Computed values

crystal & space group & functional & remark & result \\
\hline
Y$_{2}$Pt$_{2}$Sn & Cmmm & r²SCAN & - & ε′(633 nm) 5.6; absorptive part ε$_{2}$ of the complex permittivity for 633 nm light 16 \\
KVO$_{2}$(SeO$_{4}$)·3H$_{2}$O & P2$_{1}$ & r²SCAN & - & K/G 1.78; longitudinal elastic wave velocity (v$_{l}$) 4.51 km s⁻¹; sound velocity v$_{T}$ (shear mode) 2.55 km s⁻¹; average sound velocity 2.84 km s⁻¹; Debye characteristic temperature 380 K; κ$_{L}$,min 1.1 W m⁻¹ K⁻¹ \\
Ni3Rh4Ge & I4/mmm & r²SCAN & metallic, and in good metals electrons carry most of the heat & K/G 2.72; longitudinal elastic wave velocity (v$_{l}$) 5.55 km s⁻¹; sound velocity v$_{T}$ (shear mode) 2.76 km s⁻¹; average sound velocity 3.09 km s⁻¹; Debye characteristic temperature 394 K; κ$_{L}$,min 1.1 W m⁻¹ K⁻¹ \\
AgMo$_{3}$O$_{4}$(PO$_{4}$)$_{3}$ & P$\bar{1}$ & r²SCAN+U & - & maximum spin moment within an atomic sphere 0.43 μ_B \\
CsPbPdCl6 & C2 & r²SCAN+rVV10 shifted to the HSE06 gap & - & refractive index at 8° from [001] at a wavelength of 589 nm 2.05; RI at 589 nm (along b) 2.08; refractive index at 589 nm for light polarized almost perpendicular to the bc plane 2.09 \\
Ca$_{3}$SbP & Pnma & r²SCAN+rVV10 & - & elastic constant C$_{11}$ 76.9 GPa; elastic constant C$_{12}$ 27.3 GPa; elastic constant C$_{13}$ 34.5 GPa; elastic constant C$_{22}$ 71.4 GPa; elastic constant C$_{23}$ 25.7 GPa; elastic constant C$_{33}$ 64.3 GPa \\
AgMnCl$_{4}$ & C2/c & r²SCAN+U+rVV10 & - & avg. Bader charge (Ag) 0.65 e; avg. Bader charge (Mn) 1.58 e; avg. Bader charge (Cl) -0.56 e \\
TlIn$_{2}$AcBr$_{6}$ & R3 & r²SCAN+SOC & - & spin splitting ΔE$_{VB}$ 7 meV; coefficient α of the SOC-induced valence-band spin splitting 0.16 eV Å; spin-orbit-induced spin splitting in the conduction band 190 meV \\
Mg2Co5PtB2 & P4/mbm & r²SCAN & - & magnetic moment 0.42 μ_B/atom \\
Sc$_{5}$SbSe$_{4}$ & Immm & r²SCAN & - & bare conduction-electron plasma energy E$_{p}$ 4.68 eV; minimum unscreened plasma energy over polarizations 3.98 eV; energy of the lowest plasmon mode 18.06 eV; solar absorptance of an opaque sample 50 %; visible light transmission (VLT) through a 10 nm film 65 %; hyperbolic bandwidth 0.00 eV \\
La$_{8}$MgN$_{5}$ & C2/m & HSE & - & maximum magnitude of the atomic-sphere moment μ(Mg) 0.11 μ_B \\
Au3CuMg & C2/c & r²SCAN & - & main component V$_{zz}$ of the EFG tensor at Mg -0.41 ×10²¹ V/m²; Mg quadrupolar asymmetry parameter η$_{Q}$ 0.99; Mg quadrupolar coupling constant C$_{Q}$ (absolute value) 1.97 MHz; highest-frequency Mg NQR line 0.521 MHz; main component V$_{zz}$ of the EFG tensor at Cu -1.40 ×10²¹ V/m²; Cu quadrupolar asymmetry parameter η$_{Q}$ 0.50 \\
(NH$_{4}$)$_{2}$CrO$_{4}$ & C2/m & r²SCAN+SOC & - & spin splitting ΔE$_{VB}$ 0.00 meV; coefficient α of the SOC-induced valence-band spin splitting 0.00 eV Å; spin-orbit-induced spin splitting in the conduction band 0.00 meV; linear spin-splitting coefficient of the conduction band 0.00 eV Å \\
Sr$_{2}$Cu$_{3}$ & Cmcm & r²SCAN & - & bulk elastic modulus 33 GPa \\
ordered Hf$_{0.5}$Ti$_{0.5}$CuGe$_{2}$ & P4mm & r²SCAN & - & bulk elastic modulus 129 GPa \\
Na$_{2}$MgS$_{2}$ & Ibam & r²SCAN & - & avg. Bader charge (Na) 0.86 e; avg. Bader charge (Mg) 1.66 e; avg. Bader charge (S) -1.69 e \\
TlAgSrF$_{6}$ & P4$_{2}$nm & r²SCAN & - & volume per atom 17.7 Å^3/atom \\
Y2AgHg & Fm-3m & r²SCAN & - & spectral position of the reflectivity minimum 420 nm; reflectance R(λ$_{dip}$) 37 % \\
C$_{11}$H$_{23}$FeN$_{2}$SSi$_{2}$ & P$\bar{1}$ & r²SCAN+rVV10 & - & elastic constant C$_{11}$ 15.4 GPa; elastic constant C$_{12}$ 6.1 GPa; elastic constant C$_{13}$ 6.1 GPa; elastic constant C$_{22}$ 22.9 GPa; elastic constant C$_{23}$ 3.7 GPa; elastic constant C$_{33}$ 20.7 GPa \\
Y$_{6}$Pd$_{2}$Al & Immm & r²SCAN & - & ΔH$_{f}$ -0.54 eV atom⁻¹ \\
PbPaF$_{6}$ & Fm$\bar{3}$m & r²SCAN shifted to the HSE06 gap & - & energy at which direct absorption first reaches 10 per micrometre 5.92 eV; optical absorption coefficient for vertical transitions at a wavelength of 589 nm 0.00 per μm; ideal solar cell efficiency for a 0.5 μm thick absorber with direct absorption only 0.0 % \\
ordered Cs$_{0.5}$Rb$_{0.5}$ClF$_{4}$ & I$\bar{4}$ & r²SCAN+SOC & - & spin splitting ΔE$_{VB}$ 0.00 meV; spin-orbit-induced spin splitting in the conduction band 1 meV \\
La$_{8}$Zn$_{2}$Ga & C2/m & r²SCAN & - & hyperbolic bandwidth 0.00 eV; average imaginary part of the interband relative permittivity (800–2500 nm) 56 \\
W(BO$_{3}$)$_{2}$ & C2/m & r²SCAN+rVV10 & - & avg. Bader charge (W) 3.30 e; avg. Bader charge (B) 2.44 e; avg. Bader charge (O) -1.36 e \\